compound & theory & remark & log10 of the rate constant in cm³ molecule⁻¹ s⁻¹ (100 °C, high-pressure limit) & log10 of the rate constant in cm³ molecule⁻¹ s⁻¹ (200 °C, high-pressure limit) & log10 of the rate constant in cm³ molecule⁻¹ s⁻¹ (300 °C, high-pressure limit) & log10 of the rate constant in cm³ molecule⁻¹ s⁻¹ (400 °C, high-pressure limit) \\
\hline
protonolysis reaction TiI4(g) + HCOOH(g) → Ti(HCOO)I3(g) + HI(g) & transition-state theory with Eckart tunneling on CCSD(T)//ωB97X-D3(BJ) & the same calculation in ωB97M-V missed its lab check on rates; its basis overbinds saddles with such heavy atoms, so the barrier is probably too low & -19.0 & -17.9 & -17.1 & -16.5 \\